Simulation summary

GGA-PBEsol predicts that Cd2Hg2SeTe3 (P3m1) (remark: without LO-TO splitting) has a highest Γ-point phonon frequency of 165 cm⁻¹.